Compound  Space group  System  Method  Cell volume per atom [Å^3/atom]
Au<sub>2</sub>AlGaS<sub>4</sub>  I-4  -  r²SCAN+rVV10  21
Y2TeS  R-3m  -  GGA-PBEsol  24
Co2FeAl  Fm-3m  -2% biaxial strain in the (001) plane  EAM (force field)  12
SrMgAu<sub>2</sub>Ga<sub>2</sub>  P-3m1  -  vdW-DF-cx  21
Ta<sub>2</sub>V  P4/nmm  -  MS0  16
YHBrI  P63mc  +1% uniaxial strain along [0001]  rVV10  25
TaAg<sub>2</sub>Cu<sub>3</sub>  P4mm  at 16 GPa  HSEsol+SOC  13
Mg<sub>2</sub>Rh<sub>3</sub>In  Cmmm  -  WC  15